Simulation summary

Within r2SCAN+rVV10, the Cu(110) surface carrying 11.2 adsorbed iodine atoms per nm², with no termination before adsorption (surface area of 0.72 nm² per cell) (remark: a rebuilt layer, which a real surface needn't reach; from a provisional projection) is found to have a mean I-Cu ICOHP for added I bonded to 3 Cu of -1.24 eV and an ICOBI bond index of the I–Cu bonds, averaged over added I with Cu coordination number 3 of 0.20.